Computed values

At the LAK on r2SCAN geometries level, an In atom (bonded to 6 O at 2.05 to 2.39 Å) in indium zinc oxide (amorphous, 5 In per 1 Zn) (defect-free, quenched sample 6) (remark: such values missed their lab check, which had only other elements; a learned potential made the glass) shows a quadrupole coupling C_Q of ¹¹⁵In of -154 MHz.

At the r2SCAN with semicore states level, an In atom (bonded to 5 O at 2.03 to 2.24 Å) in amorphous InGaZnO_x (In/Ga/Zn molar ratio 2/1/2) (defect-free, quenched sample 7) (remark: such values missed their lab check, which had only other elements; a learned potential made the glass) shows a quadrupole coupling C_Q of ¹¹⁵In of -329 MHz.

According to r²SCAN, the P-Be pair (P_{Si}–Be_{Si}) in 4H-SiC (P63mc, #186) (4H polytype, charge -1, on the Si site with 4 C at 1.88 to 1.89 Å and the Si site with 4 C at 1.89 to 1.90 Å, atom: C with 1 P at 1.76 Å, 2 Si at 1.87 Å and 1 Be at 1.97 Å, 1.8 Å from the defect) has a Bader charge of C (ground state) of -2.50 e and a change in the Bader charge of C (from the perfect crystal) of 0.23 e.

According to RPBE, Co substituting for Sc at the Σ5 (310)[001] symmetric tilt grain boundary in L12 Al3Sc (0.95 solute atoms per nm²) (remark: not checked against measurements) has a segregation energy from the same sort of site in bulk Al3Sc (negative if bound) (most stable site) of -1.28 eV.

At the HSE06 level, N on O's site next to a vacancy of O in monoclinic HfO2 (P21/c) (on the O site with 3 Hf neighbours at a mean 2.08 Å and the O site with 3 Hf neighbours at a mean 2.08 Å, net spin 0 μB at charge +3 and 1 μB at charge +2, in a metastable form at charge +3) (remark: a lower electronic state was found; one charge is never the lowest (negative U); one vibration describes it poorly; such values missed their lab check) shows a Huang Rhys factor (charge +3, from the geometry of charge +2) of 34, an effective phonon energy (charge +3, along the +3/+2 configuration coordinate) of 61 meV, a Huang Rhys factor (charge +2, from the geometry of charge +3) of 96 and an effective phonon energy (charge +2, along the +3/+2 configuration coordinate) of 36 meV.

According to r2SCAN ΔSCF on HSE06 geometries, an O atom (bonded to 2 Si at 1.60 to 1.70 Å with an angle of 132°; 3.4 Å from the defect's centre; 1.7 Å into the Si0.5Ge0.5 from the interface) at interstitial H (charge -1; 3.3 Å into the Si0.5Ge0.5 from the interface) in a stack of SiO2 on Si0.5Ge0.5(001) strained to Si (remark: atoms' shifts narrowly missed their lab check; one small model of the interface; the alloy is an ordered stand-in; includes this model's interface dipole) has a core-level O 1s binding-energy shift (relative to the mean line inside the amorphous SiO2 without the defect) of -2.70 eV.

According to HSE06-D3(BJ)//r2SCAN+rVV10, the reaction GeCl3* → GeCl2* + Cl* (decomposition of an adsorbed fragment; the group's Cl moves to a surface Si atom that is two bonds from its site, and its Ge atom bonds to a surface Si atom that is two bonds from its site) at the two atoms of one dimer (Si-GeCl3 and Si-Cl) on otherwise clean Si(001)-2×1 (2.36 nm² cell) (remark: not checked against measurements; the surface rearranged as it relaxed) has a reaction energy (to the product, at the best site found) of -1.17 eV.

According to DD-r2SCAN, an Ag-for-In substitution (Ag_{In}) in bixbyite In2O3 (Ia-3, #206) (in its lowest form at each charge) (remark: the supercell may bias an open shell's anisotropy; not checked against measurements) has a lowest principal value of the elastic dipole (positive if it expands the crystal) (charge -1, Fermi level at the valence band top) of 2.3 eV, a middle principal value of the elastic dipole (positive if it expands the crystal) (charge -1, Fermi level at the valence band top) of 5.4 eV and a highest principal value of the elastic dipole (positive if it expands the crystal) (charge -1, Fermi level at the valence band top) of 5.6 eV.

At the RPBE on rescaled PBEsol geometries level, an isolated [110] wire in vacuum, 0.61 nm in diameter, of Ni (Fm-3m, #225) (7 atoms per repeat) (remark: this method missed its lab check on elements' work functions) shows a work function of 4.42 eV.

According to r2SCAN+rVV10, the reaction Al* + 3 F* + 2 N2H4(g) → Al vacancy + AlF3(N2H4)2(g) at a top Al atom (originally bonded to 3 O and 3 F) on fluorinated α-Al2O3(0001), with 15.3 F per nm² (1.37 nm² cell) (remark: not checked against measurements) has an overall reaction energy per atom removed of 1.82 eV.

At the r²SCAN level, sp²-bonded a-BN with one extra Rh atom (mean over cells' lowest sites) (remark: not checked against measurements; the glass is a bond-switching model; the guest binds to a flaw of the glass in some cells; inside a band) shows a transition level above valence band (+2/+1) of -0.39 eV.

At the rev-vdW-DF2 level, the band of the bend of GeH bonded to Ge and two Si (2 modes per cell) at the reacting site before the step O-H* + SiMe3(NMe2) → O-SiMe3* + HNMe2 on Si0.5Ge0.5(100) dimer row with OH on Si and H on Ge in every dimer, alternating side to side (1.2 nm² cell) (remark: one random arrangement of the alloy) shows a harmonic wavenumber (intensity-weighted mean) of 531 cm-1.